Computed values

compound & space group & theory & volume per atom [Å3/atom] \\
\hline
W₃Ag & Cmmm & DFT (PBEsol) & 15.9 \\
NbSiC2 & P3m1 & DFT (PBEsol) & 12.1 \\